Calculations on the etch step (*O)3Si(OSi(CH3)3) + HF(g) + NH3(g) → (*O)3SiF + NH3(g) + Si(CH3)3(OH)(g) (HF replacing OSi(CH3)3, with NH3 as the proton's relay) on amorphous SiO2 terminated by -OSi(CH₃)₃ at 2.1 nm⁻² and -OH at 2.1 nm⁻² (reacting Si initially has O nearest neighbors at 1.59, 1.61, 1.65 and 1.65 Å and loses its bond to the one at 1.59 Å, 1.45 nm² cell) with HSE06-D3(BJ)//r²SCAN+rVV10 (remark: r2SCAN+rVV10 missed its lab check on barriers; one patch of a glass that a learned potential made; one site of one small amorphous model; the saddle covers only part of the step) yield an activation barrier (from an intermediate) of 1.34 eV, a transition-state energy (relative to the separated reactants) of -0.43 eV, a reverse barrier (from an intermediate) of 0.80 eV and an overall barrier (largest rise from any state to a later one, desorption included) of 1.97 eV. Calculations on the etch step *HfBr + HBr(g) → *HfBr-Br + H (on 1 O), where Br is shared with Hf (HBr splitting its H-Br bond; once the site has reacted with 1 HBr) on clean (-111) facet of m-HfO2 (in-plane supercell area: 1.31 nm2) with RPBE//r²SCAN+rVV10 (remark: not checked against measurements; the saddle may be that of another motion) yield an activation barrier (from an intermediate) of 0.37 eV and a transition-state energy (relative to the separated reactants) of 0.12 eV. Calculations on the reaction SiH3Cl(g) → SiH2Cl* + H* (dissociative adsorption) at the two atoms of one dimer (bare Ge and bare Ge) on otherwise chlorine-covered germanium (001)-(2×1) surface (2.56 nm² simulation cell) with rev-vdW-DF2//r²SCAN+rVV10 (remark: r2SCAN+rVV10 missed its lab check on barriers) yield an activation barrier (from the adsorbed state) of 0.70 eV, a transition-state energy (relative to the separated reactants) of 0.18 eV and a reverse barrier of 1.53 eV. Calculations on the reaction H2O(g) + H* → OH* + H2(g) (exchange with a surface group; the molecule's H atom bonds to the surface group's H atom, and the rest of the molecule stays on the surface) at a surface Al atom on otherwise clean AlN(10-10) (1.23 nm² cell) with ωB97M-V//r²SCAN+rVV10 (remark: not checked against measurements) yield an activation barrier (from the adsorbed state) of 0.58 eV, a transition-state energy (relative to the separated reactants) of -0.94 eV and a reverse barrier (from the adsorbed products) of 0.45 eV. With HSE06-D3(BJ)//r²SCAN+rVV10, we obtain for the etch step (*Si)(*SiF)SiF2 + F2(g) → (*Si)SiF3 + *SiF2 (F2 breaking the Si-Si chain bond; once the site has reacted with 1 F2) on Si(110), with one F on each top Si atom (1.25 nm² cell) (remark: r2SCAN+rVV10 missed its lab check on barriers; a lower path may exist; for an etchant aimed at that atom, though a free one may go elsewhere) an activation barrier (from the adsorbed state) of 0.20 eV, a transition-state energy (relative to the separated reactants) of 0.14 eV and an overall barrier (largest rise from any state to a later one) of 0.20 eV. With r²SCAN+rVV10, we obtain for the reaction SiH2(g) → SiH2* (addition to dangling bonds; one Si atom bonds to the bare site) at a bare C atom on otherwise hydrogen-terminated diamond(111) (H bonded to a neighbouring C, A = 0.88 nm² per cell) (remark: this method missed its lab check on barriers; no saddle was found) an activation barrier (from the start of the path) of 0.00 eV. With rev-vdW-DF2 on r²SCAN+rVV10 geometries, we obtain for the reaction Ga-O + NH3 → Ga-NH2 + H-O of one molecule with one Ga-O bond in InGaZnO4 (amorphous) (one representative site: d(Ga–O) = 1.84 Å, attacked Ga neighbors 4 O, leaving O neighbors 2 Ga + 1 Zn, ∠Ga–O–X = 111°, 113° from this bond) (remark: barely checked against measurements; a learned potential made the glass; other bonds change too; probably about 0.2 eV too low, to judge by coupled cluster on molecules; the search is unsure in glasses with a metal; includes the molecule's move from another atom, where it may react more easily; the attacked bond doesn't fully break) an activation barrier (from the molecule's lowest state beside the bond) of 1.56 eV. Calculations on the reaction Br* + H* → HBr(g) (recombinative desorption) at the two atoms of the upper terrace's last dimer (Si-Br and Ge-H) on otherwise H-covered Si(001)-(2×1) with SB steps (rebonded) (4.73 nm² simulation cell) with r²SCAN+rVV10 (remark: this method missed its lab check on barriers; a lower path may exist; no saddle was found) yield an activation barrier of 2.71 eV. With HSE06-D3(BJ)//r²SCAN+rVV10, we obtain for the reaction O-H* + ZrCp(NMe2)3 → O-Zr(C5H5)(NMe2)2* + HNMe2 (first ligand exchange) on hydroxylated bixbyite In2O3(111) surface with a bridging OH density of 3.4 nm⁻² (1.78 nm² simulation cell) (remark: r2SCAN+rVV10 missed its lab check on barriers; a barrierless path may exist) an activation barrier (from the adsorbed state) of 0.07 eV, a transition-state energy (relative to the separated reactants) of -1.69 eV and a reverse barrier (from the adsorbed products) of 0.19 eV. With RPBE//r²SCAN+rVV10, we obtain for the reaction Al (second layer) + Ge (top layer) → Al (top layer) + Ge (second layer) (direct exchange between the top two layers; the two bonded atoms swap places directly, with no adatom or vacancy to help) on clean Si(001)-2×1 whose outermost atomic layer is Ge (2.36 nm² simulation cell) (remark: not checked against measurements; the reference surface relaxed to a lower form) an activation barrier of 0.93 eV. With RPBE//r²SCAN+rVV10, we obtain for the etch step *OH + *OH → *O + H2O(g) (H2O forming from OH and a neighbouring OH; once the site has reacted with 2 HF) on bare hex-La2O3(0001) (lateral cell size: 1.20 nm²) (remark: not checked against measurements; a higher saddle may lie on the way; other bonds change too; the initial surface may have a lower form; the saddle covers only a later part of the step) an activation barrier of 0.75 eV and an overall barrier (largest rise from any state to a later one, desorption included) of 0.75 eV. With ωB97M-V//r²SCAN+rVV10, we obtain for the ligand transfer F* + In(CH3)3 → CH3* + InF(CH3)2, which hands CH3 to a top Mg atom (originally bonded to 5 F) on MgF2(110) (in-plane supercell area: 1.58 nm2) (remark: r2SCAN+rVV10 missed its lab check on barriers; no saddle was found; the ligand ends on another atom) an activation barrier (from the adsorbed state) of 2.91 eV. With HSE06-D3(BJ)//r²SCAN+rVV10 with a ωB97M-V cluster correction, we obtain for the etch step (*N)SiF3 + HF(g) → *NH + SiF4(g) (HF breaking the last Si-N back bond; once the site has reacted with 2 HF; the site also has a dative bond to *NH2) on β-phase Si3N4 (10-10) surface functionalized with NH2 at 4.5 groups/nm² and NH at 4.5 groups/nm² (lateral cell size: 1.32 nm²) (remark: r2SCAN+rVV10 missed its lab check on barriers) an activation barrier (from the adsorbed state) of 1.19 eV, a transition-state energy (relative to the separated reactants) of 0.42 eV and a reverse barrier (from the adsorbed products) of 1.80 eV.